PBEsol+SOC predicts that orthorhombic Ir3Mg (#44) (at 6 gigapascals) has an electronic DOS in a window of about ±0.2 eV centered on the Fermi energy of 0.511 states/eV per atom and a mean carrier speed at the Fermi energy of 4.880 10⁵ m/s.
r2SCAN+rVV10 predicts that rhombohedral HgMn3Te4 (#160) (remark: not the ground state; doubtful: it includes the strain energy of another functional's geometry) has a heat of formation of -0.4 eV atom⁻¹.
HSE06 hybrid DFT gives brookite TiO2 (Pbca) a theoretical min. direct gap of 3.912 eV. As measured, it has a band gap of 3.0 eV (brookite).
r2SCAN meta-GGA predicts that tetragonal KLi2NaSe2 (#99) has a mean atomic volume of 22 Å³/atom.
OFR2 gives trigonal Mo2NiRu3 (#156) (remark: doubtful: it includes the strain energy of another functional's geometry) a heat of formation of 0.1 eV atom⁻¹.
rev-vdW-DF2 gives orthorhombic silicon monotelluride (#36) (-2% isotropic strain within the (010) plane) a theoretical energy band gap of 0.2 eV. Experiment gives unstrained SiTe (amorphous) an optical gap of 1.24 eV (mobility edge to mobility edge transition, pump-probe reflectivity).
PET-MAD-S 1.6 (machine-learned potential) predicts that Ti4Si3Pt (Cmmm) (remark: without LO-TO splitting) has a highest-frequency Γ mode without LO–TO splitting of 370 cm^-1.
rVV10 gives cubic CuGaNiRu (#216) (remark: without LO-TO splitting) a highest-frequency Γ mode without LO–TO splitting of 229 cm^-1.
DD-PBE0 gives trigonal Al6N5P (#157) (-2.4% isotropic strain within the (0001) plane) a theoretical min. direct gap of 4.698 eV.
MACE-MPA-0 (machine-learned potential) gives monoclinic Al5CoPt (#8) a mean atomic volume of 14 Å³/atom.
r2SCAN meta-GGA gives tetragonal Be4CdS4Se (#119) (remark: doubtful) an effective mass of electrons of 0.40 m0.
TPSS predicts that RuB2 (Pmmn) (+1% biaxial strain in the (010) plane) has an electronic DOS in a window of about ±0.2 eV centered on the Fermi energy of 0.219 states/eV per atom.